NbCu$_{7}$ [Fm$\bar{3}$m]; MACE-MPA-0 (machine-learned potential); ΔE$_{f}$: 0.22 eV atom⁻¹
Ba2LaRuO6 [P-1]; r2SCAN; ΔE$_{f}$: -2.71 eV atom⁻¹
BaAgNiAl5 [Imm2]; BEEF-vdW; ΔE$_{f}$: -0.28 eV atom⁻¹
CuMoSe$_{4}$ [P1], P1 ordered phase, 50% dissimilar pairs; HSE06 (remark: doubtful: it includes the strain energy of another functional's geometry); ΔE$_{f}$: -0.13 eV atom⁻¹
PdNi$_{2}$AuIn$_{2}$ [Cmmm]; PET-OMat-S (machine-learned potential); ΔE$_{f}$: -0.13 eV atom⁻¹
Sc$_{2}$AsSb [P4/mmm]; PBEsol; ΔE$_{f}$: -1.13 eV atom⁻¹
LaY$_{4}$Ga$_{5}$ [P4/mmm]; r2SCAN; ΔE$_{f}$: -0.67 eV atom⁻¹
Ni$_{5}$CuGe$_{2}$ [R$\bar{3}$m]; HSE06 (remark: doubtful: it includes the strain energy of another functional's geometry); ΔE$_{f}$: -0.21 eV atom⁻¹
SrCuBi [P$\bar{6}$m2]; MS-PBEl; ΔE$_{f}$: -0.53 eV atom⁻¹
Nb2Pt3 [Immm]; PBEsol; ΔE$_{f}$: -0.69 eV atom⁻¹
K2Mn2SSeTe [Cm]; MACE-MPA-0 (machine-learned potential); ΔE$_{f}$: -0.78 eV atom⁻¹
Cd$_{4}$SnSTe$_{4}$ [R$\bar{3}$m]; PET-OMAD-S (machine-learned potential); ΔE$_{f}$: -0.30 eV atom⁻¹
AgNaAl2Te4 [I-4]; PET-OMat-S (machine-learned potential); ΔE$_{f}$: -0.51 eV atom⁻¹
W$_{6}$Cu$_{7}$ [R$\bar{3}$m]; r2SCAN; ΔE$_{f}$: 0.26 eV atom⁻¹
W$_{2}$CoNiAl$_{4}$ [P4/mmm]; PBEsol; ΔE$_{f}$: -0.27 eV atom⁻¹
Ba$_{3}$CoC$_{4}$ [C2/m]; LDA; ΔE$_{f}$: 0.01 eV atom⁻¹